| crystal | symmetry | system | method | result |
|---|---|---|---|---|
| Si5C3 | Pm | at 12 GPa | PBEsol+D3 | average DOS within approximately ±0.2 eV of the Fermi level 0.233 states/eV per atom |
| ScVPSb | P63mc | at 5 GPa | DFT (PBE) | a-axis length 3.576 Å; unit-cell edge length c 12.91 Å; density 5.774 g/cm3; mean nearest-neighbor separation 2.489 Å; minimum distance from P to its nearest neighbors 2.354 Å; maximum distance from P to its first-shell neighbors 2.520 Å |
| intermetallic MnFe2Pt4Ni5 | Pmmm | uniaxially strained by -1% along [100] | SevenNet-l3i5 (machine-learned potential) | average volume per atom 12.9 Å^3/atom |
| ordered GaTe0.5Se0.5 | P-6m2 | at 1 GPa | PBE+D3(BJ) | average volume per atom 26.4 Å^3/atom |
| RuVO4 (ruthenium vanadium oxide) | P21/c | - | SevenNet-0 (machine-learned potential) | GH 66.56 GPa; Hill Young's modulus EH 183.8 GPa; Hill-averaged Poisson ratio 0.381; polycrystalline longitudinal sound velocity 7.498 km s⁻¹; polycrystalline shear wave velocity 3.292 km s⁻¹; Debye temperature derived from elastic moduli 518.3 K |
| TiVP2 | Imm2 | +2.4% biaxial strain in the (010) plane, other dimensions held | r2SCAN meta-GGA | total magnetic moment per atom 0.22 μB per atom |
| intermetallic AgAuCd2Bi2 | R3m | - | WC | theoretical VBM–CBM gap 0.00 eV |
| intermetallic TaW3Ag | Cm | uniaxial strain ∥ [001]: +2%, transverse dimensions constant | r2SCAN meta-GGA | energy relative to the unstrained structure 8.332 meV/atom; stress along the uniaxial loading direction (positive for tension) 7.829 GPa |
| Ba3Nb2O12SrZr2 | I4mm | - | DFT (PBEsol) | average volume per atom 13.9 Å^3/atom |
| Al6As2P3Sb | C2 | under +1.2% shear between [010] and [001] | DFT (PBEsol) | theoretical VBM–CBM gap 0.82 eV |
| HfMo2N3 | Cm | - | DFT (PBE) | average DOS within approximately ±0.4 eV of the Fermi level 0.289 states/eV per atom |
| La3AlGe (lanthanum aluminum germanide) | Pm-3m | - | DFT (PBE) | theoretical VBM–CBM gap 0.00 eV |